We ran PBEsol ΔSCF on r²SCAN+rVV10 geometries on an O atom (in O4Ru; bonded to Ru, and to C of the surface) of reacted RuO4 (turned into CH3O4Ru (with CH3 from the slab, on Si)) on a-SiO2 (4.1 Si-CH3/nm²) (coverage 0.69 per nm²) (remark: not checked against measurements; one small patch, and a learned potential made the glass; other products may be lower; less sure, as electrons probably drifted into a level that the hole pulls down) and found that its core-level O 1s binding-energy shift (relative to O bonded to Ru in gaseous RuO4) is -1.72 eV.
When the H_i-Vac_In associate in indium gallium zinc oxide (P2/m) (Ga and Zn ordered in rows, charge -2, on the In site with 6 O at 2.15 to 2.21 Å, atom: O with 1 H at 0.98 Å, 1 Zn at 2.03 Å and 2 In at 2.23 Å, 1.0 Å from the defect) is calculated with r²SCAN ΔSCF (remark: such values missed their lab check), the core-level O 1s binding-energy shift (relative to the same site in the perfect crystal) is 1.23 eV, the core-level O 1s binding-energy shift (relative to the mean over O's sites in the perfect crystal) is 0.99 eV, the initial-state part of the O 1s shift (relative to the same site in the perfect crystal) is 0.41 eV and the final-state (screening) part of the O 1s shift (relative to the same site in the perfect crystal) is 0.82 eV.